Task: estimate the r2SCAN meta-GGA result for Sc6Ir5Ga [Immm, No. 71].
Answer: interband ε2 (0.5 eV) 90, interband ε2 (0.75 eV) 134, interband ε2 (1 eV) 72, interband ε2 (1.25 eV) 35, interband ε2 (1.5 eV) 22 and interband ε2 (2 eV) 10

Q: What does r2SCAN meta-GGA give for NdVGe3 [P6_3/mmc, No. 194]?
A: The interband ε2 (3 eV) is 26 and the interband ε2 (5 eV) is 12.